HSE06 hybrid DFT run on SrIrCoSi2 [I-4m2] finished: bulk elastic modulus = 95 GPa
WC run on A15 Nb3Sn [Pm-3n], +0.8% uniaxial strain along [001] finished: N(E) within ~0.2 eV of EF = 1.401 states/eV per atom
DFT-LDA run on ScNiAs [F-43m], on the lattice of ScPdAs finished: net magnetic moment μ = 0.00 μB per atom
DFT (PBEsol) run on NbAu2 [Immm] (remark: without LO-TO splitting) finished: highest optical phonon frequency at Γ = 176 cm^-1
PET-OMat-S (machine-learned potential) run on Mg2HfIn [P4/mmm] finished: min. optical phonon freq. at Γ (imag. as negative) = 116.1 cm^-1
r2SCANh+SOC run on CdZn3Hg2S5Se [Cm], +2.4% biaxial strain parallel to (001) finished: calculated band gap = 1.38 eV
DFT (PBEsol) run on Pt5InAl4 [P4/mmm] finished: atomic volume = 15.0 Å^3/atom
r2SCAN meta-GGA run on In4N2PAs [P3m1] (remark: without LO-TO splitting) finished: highest optical phonon frequency at Γ = 530 cm^-1
DFT-LDA run on InAl2P2N [I-4m2] finished: min. optical phonon freq. at Γ (imag. as negative) = 81.75 cm^-1
PET-MAD-S 1.6 (machine-learned potential) run on In4Al2PAs5 [P3m1] finished: arithmetic mean of the Voigt and Reuss shear moduli = 30.47 GPa, Young's modulus E in the Hill approximation = 78.61 GPa, elastic stiffness coefficient c11 = 105.2 GPa, elastic stiffness coefficient c12 = 46.45 GPa, elastic stiffness coefficient c13 = 32.46 GPa, elastic stiffness coefficient c33 = 129.2 GPa
DFT (PBEsol) run on Ru2IrNi2Al5 [P4mm], +1.5% uniaxial strain along [100] finished: calculated band gap = 0.00 eV
SevenNet-0 (machine-learned potential) run on KNaCa2Cl2Br4 [Amm2] finished: formation energy from the elements = -2.11 eV/atom
DFT (PBEsol) run on YMgLaAg [F-43m] finished: N(E) within ~0.2 eV of EF = 1.250 states/eV per atom, mean Fermi velocity ⟨vF⟩ = 2.467 10⁵ m/s, arithmetic mean of the Voigt and Reuss shear moduli = 17.79 GPa, Young's modulus E in the Hill approximation = 47.75 GPa, elastic stiffness coefficient c11 = 61.12 GPa, elastic stiffness coefficient c12 = 45.08 GPa
HSE06 hybrid DFT run on Zr2Zn [C2/m], keeping the Zr2Au lattice (remark: doubtful) finished: calculated band gap = 0.00 eV
AM05 run on SrMgIn2Zn2 [P-3m1] finished: formation energy from the elements = -0.20 eV/atom
TPSSh run on PbZnS2 [Pmn21] finished: calculated direct gap Eg,dir = 2.721 eV